Q: What does HISS give for an O vacancy with added H and OH near the interface of SiO2 on the polar faces of 4H-SiC (0.9 Å into a-SiO2 from interface 1, SiO2/4H-SiC(0001) (Si face)) (remark: one site in one model; shallow levels aren't counted; a lower structure may be missing)?
A: The favoured charge state with the Fermi energy at the 4H-SiC VBM is 2 e and the stable charge state for E_F at the 4H-SiC conduction band minimum is 0.00 e.